First-principles data

## WSnS4 (space group Pmmn), sheet, 1 layer
LDA results
work function: 6.04 eV

## BaZnGa intermetallic (space group P6₃/mmc, hexagonal), (11-20)-oriented surface, 4.4 Å thick layer
r2SCAN results
work function: 2.77 eV

## titanium niobium nitride Ti₂Nb₃N₅ (space group C2/m, monoclinic), (001)-oriented surface, 9.7 Å thick layer
r2SCAN results
work function: 3.14 eV

## LaRhSn intermetallic (space group P-62m, hexagonal), (10-10)-oriented surface, 19.3 Å thick layer
r2SCAN results
work function: 2.65 eV

## zirconium indium nitride Zr₆In₂N (space group Fm-3m, cubic), (111)-oriented surface, 15.4 Å thick layer
PBEsol results
work function: 4.16 eV

## CrS₈Sb₃ (space group R-3m, rhombohedral), 2D sheet, 2L
r2SCAN+rVV10 results
work function: 5.51 eV

## CoSTe (space group P3m1, trigonal), 2D sheet, 1 ML
LDA results
remark: doubtful
work function: 4.59 eV

## lanthanum tantalum germanide LaTaGe, (100) surface slab, approximately 8 Å thick, indexed in the ordered unit cell, with Ce on the outermost La sites
HISS results
remark: doubtful: this k-mesh is coarse for a metal
work function: 3.53 eV

## Nb8Pd, (001) film, about 14 Å thick ({110} on the underlying cubic axes), with Ta for the outermost Nb
LDA results
work function: 4.96 eV

## indium mercury telluride In₄HgTe₃ (space group P2/c, monoclinic), (110)-oriented surface, 11.1 Å thick layer
r2SCAN results
work function: 4.50 eV

## Pt5In (space group C2/m), (100) surface, 9.2 Å film
PBEsol results
work function: 5.38 eV

## ScZr₂Ni₂ intermetallic (space group P4/mbm, tetragonal), (100)-oriented surface, 7.3 Å thick layer
MS0 results
work function: 3.76 eV

## scandium zirconium oxide Sc₂ZrO (space group P6₃/mmc, hexagonal), (11-20)-oriented surface, 6.3 Å thick layer
HISS results
work function: 3.34 eV

## zirconium tantalum oxide ZrTaO₄ (space group P2₁/c, monoclinic), (001)-oriented surface, 5.3 Å thick layer
PBEsol results
work function: 4.21 eV

## Hf₂NiCu₃Ga₂ intermetallic (space group P3m1, trigonal), (11-20)-oriented surface, 10.3 Å thick layer
r2SCAN+rVV10 results
work function: 4.73 eV

## Ca₆GaAl intermetallic (space group I4/mmm, tetragonal), (100)-oriented surface, 7.9 Å thick layer
vdW-DF-cx results
work function: 2.15 eV